DFT results

| compound | space group | case | theory | result |
|---|---|---|---|---|
| Au₆InSn | #65 | +1.5% shear strain between [100] and [010] | r²SCAN-L | computed bandgap energy 0.00 eV |
| RuNiCo₄ | #12 | - | PBEsol | enthalpy of formation 0.42 eV/atom |
| V₂Sn | #139 | +1.5% biaxial strain in the (001) plane | mBEEF | average DOS within approximately ±0.2 eV of the Fermi level 0.602 states/eV per atom; average electron speed at the Fermi level 3.206 10⁵ m/s; strain energy 3.880 meV per atom; mean in-plane normal stress in the tension-positive convention 3.065 GPa |
| Co₅CuP | #123 | - | HSE06 | average DOS within approximately ±0.2 eV of the Fermi level 0.297 states/eV per atom; DOS spin polarization near E_F -25.11 %; largest atomic spin magnetic moment 2.090 Bohr magnetons |
| Mo₂Cu₃ | #129 | - | LDA | enthalpy of formation 0.17 eV/atom |
| PbReF6 | R-3 | - | PBEsol+SOC | largest atomic spin magnetic moment 2.348 Bohr magnetons; highest atom-resolved orbital moment m_L in absolute value 0.149 Bohr magnetons |
| TiCo3Ni2 | Amm2 | - | PET-OMat-S (machine-learned potential) | V/N 11.5 Å3/atom |
| Cu2PbSeTe2 | Cmc21 | - | r2SCAN | enthalpy of formation -0.18 eV/atom |
| Ru₂In₃Pb | #69 | - | rev-vdW-DF2 | average DOS within approximately ±0.4 eV of the Fermi level 0.582 states/eV per atom |
| W₂CrMn | #225 | - | r2SCAN | computed bandgap energy 0.00 eV |
| stannite-type Cu₂CdSiTe₄ | - | -3% biaxial strain in the (100) plane | PBEsol | V/N 26.6 Å3/atom |
| PdAu₅Ag₄ | #65 | - | PBEsol | average DOS within approximately ±0.2 eV of the Fermi level 0.266 states/eV per atom; Voigt–Reuss–Hill shear modulus 34.62 GPa; VRH Young's modulus 96.66 GPa; isotropic Poisson ratio (VRH) 0.396; polycrystalline longitudinal elastic wave velocity v_l 3.626 km s⁻¹; polycrystalline transverse sound velocity 1.505 km s⁻¹ |
| La₈W₂Te₄SeS | #12 | - | PET-OMat-S (machine-learned potential) | K_0 52 GPa |
| Sc₄Pd₄SnPb | #83 | - | PBEsol | average DOS within approximately ±0.4 eV of the Fermi level 0.517 states/eV per atom |
| Sr₄Hf₃O₁₀ | #139 | - | PBEsol | reciprocal of the direction-averaged inverse hole effective mass 1.326 m_e |
| TaTi₃SiC₂ | #63 | - | PBEsol | computed bandgap energy 0.00 eV |